DFT results

PBEsol run on Zn2Cd4SeTe5 (space group Pmm2), biaxial ε∥ = +0.8%, (010) plane finished: CBM effective mass = 0.06 m0
PBEsol run on ZnN2O6 (space group Pa-3), -1.5% uniaxial strain along [111] finished: CBM effective mass = 8.82 m0
r²SCAN+rVV10 run on Cd3MnTe4 (space group Pmm2) finished: CBM effective mass = 0.14 m0
r2SCAN run on ordered Ga0.5Al0.5N (space group Pmc21), under uniaxial strain of -3% in the [010] direction, other dimensions fixed finished: CBM effective mass = 0.27 m0
AM05 run on ordered LiTa0.5Nb0.5O3 (space group R3) finished: CBM effective mass = 1.22 m0
AM05 run on B4PN3 (space group P-43m) finished: CBM effective mass = 0.34 m0
r2SCAN run on rutile-type CaBr2 (space group P42/mnm), at 3 GPa (remark: doubtful) finished: CBM effective mass = 0.73 m0
optB88-vdW run on HfCl4 (space group P2/c) finished: CBM effective mass = 2.32 m0
PBE run on ScIn3O6 (space group Cm) finished: CBM effective mass = 0.26 m0
LDA run on Ti2N2O (space group Cmc21), under +3.6% shear between [100] and [001] finished: CBM effective mass = 0.93 m0
PBE+D3(BJ) run on Sb4S2TeSeI4 (space group Pm) finished: CBM effective mass = 0.31 m0
r2SCAN run on Hf2S3Se, sheet finished: CBM effective mass = 0.43 m0
PBE run on CdZnSnO4 (space group Pmma) finished: CBM effective mass = 0.15 m0
PBEsol+U run on cubic BaTiO3 (space group Pm-3m), -1% uniaxial strain along [001] finished: CBM effective mass = 0.62 m0 [expt.: unstrained BaTiO3 (P4mm): electron mass 6.5 m_e]
PBE run on ordered Sc0.875In0.125N (space group P2/m), uniaxially strained by -2.4% along [001] (remark: doubtful: the gap is so narrow that the bands may be inverted) finished: CBM effective mass = 0.25 m0
vdW-DF-cx run on Li2BaTa2O7 (space group I4/mmm), uniaxially strained by -0.75% along [110] finished: CBM effective mass = 0.42 m0